Computed values

the gas-phase insertion SiBr4 + GeH2 → GeH2BrSiBr3 by ωB97X-D3(BJ) → Si-Br distance (broken bond, in the product) 3.68 Å, Si-Br Mayer bond order (broken bond, in the product) 0.04, Si-Ge distance (new bond in the product) 2.35 Å, Si-Ge Mayer bond order (new bond in the product) 0.93, Ge-Br distance (new bond in the product) 2.30 Å, Ge-Br Mayer bond order (new bond in the product) 1.01
gas-phase ligand-exchange TS for ScBr₃ + SiCl(CH₃)₃ → ScBr₂Cl + SiBr(CH₃)₃, singlet path by ωB97X-D3(BJ) → Si-Br distance (forming bond) 2.83 Å, Si-Br Mayer bond order (forming bond) 0.36
the transition state of the gas-phase protolysis SiBr2I2 + HI → SiBrI3 + HBr, singlet path by ωB97X-D3(BJ) → Si-Br distance (breaking bond) 2.47 Å, Si-Br Mayer bond order (breaking bond) 0.70, H-I distance (breaking bond) 2.07 Å, H-I Mayer bond order (breaking bond) 0.31, Si-I distance (forming bond) 2.72 Å, Si-I Mayer bond order (forming bond) 0.72
SiBr₄ + SiHCl → SiHBrClSiBr₃ (insertion, gas phase) by ωB97X-D3(BJ) → Si-Br distance (broken bond, in the product) 3.62 Å, Si-Br Mayer bond order (broken bond, in the product) 0.03, Si-Si distance (new bond in the product) 2.31 Å, Si-Si Mayer bond order (new bond in the product) 0.90, Si-Br distance (new bond in the product) 2.20 Å, Si-Br Mayer bond order (new bond in the product) 1.19